Computed values

SnSb3Te6 in Cm, sheet, 1 layer | SOGGA | density of states within about 0.2 eV of the Fermi level: 0.388 states/eV per atom
La8Sb2Se5S in Cm, far configuration | HSE12s (remark: doubtful: it includes the strain energy of another functional's geometry) | interaction energy of the pair (negative for attraction): 0.036 eV
MnCoPd2Ni8 in I4mm | MS-B86bl | net magnetic moment: 0.97 μB/atom
Sc2Mn3Zn2Cd2 in Fmm2 | HSE | formation energy: 0.52 eV/atom
Hf2Ni2AlSb in I-42d, (010) face, 10.5 Å thick film | HISS+SOC | theoretical band gap: 0.18 eV
HfTi4N4 in I4/m | DFT-LDA | density of states within about 0.4 eV of the Fermi level: 0.461 states/eV per atom
TaNb2VC2 in P3m1 | MACE-MPA-0 (machine-learned potential) | volume: 13.3 Å³/atom
Sc4MoWO12 in Amm2 | GGA-PBEsol | mean electron effective mass: 2.29 m_e
ScCu9Ga2 in R-3m, aluminum atom occupying a gallium lattice site (Al_Ga), 1 out of 8 | r²SCAN | density of states within about 0.4 eV of the Fermi level: 0.458 states/eV per atom
LaPd5Al2 in I4/mmm | r²SCAN | formation energy: -0.91 eV/atom
Mo4S5Se2Te, sheet | GGA-PBEsol (remark: doubtful) | ionization energy: 5.34 eV
Ga3Al2N4P in Cm, germanium atom occupying a gallium lattice site (Ge_Ga) (next to 4 N), 1 out of 9 | r²SCAN | lattice constant a: 5.665 Å | lattice constant b: 3.270 Å | lattice constant c: 13.71 Å | mean distance from the doped site to its 4 nearest neighbours: 1.924 Å | change in volume per atom: 0.592 %